Calculated properties

La3Nb2N6 [I4/mmm], r2SCAN structure by r²SCAN + Boltzmann transport with a constant mean free path (remark: not checked against measurements) => orbital contribution to the transverse MR ratio (3-axis avg., B·λ = 100 T·nm) 1.3 %, orbital contribution to the transverse MR ratio (3-axis avg., B·λ = 1000 T·nm) 38 %, orbital magnetoresistance with field parallel to current (average of three axes, B times mean free path = 100 T nm) 0.53 %, orbital magnetoresistance with field parallel to current (average of three axes, B times mean free path = 1000 T nm) 8.6 %
the aqueous cleavage of the Si-O bond of Si(NH2)3-OSiH3 (a cluster model of silicon oxynitride) by water, 3 further explicit waters, in pure water, associative path by LC-ωPBE-D3(BJ)/SMD//B3LYP-D4 (remark: this method missed its lab check; the change with temperature is unreliable; probably overstates the barrier, as another protonated group would leave first) => log₁₀(k_TST/s⁻¹) per bond (pure H₂O, 80 °C) 0.8, log₁₀(k_TST/s⁻¹) per bond (pure H₂O, 160 °C) 2.3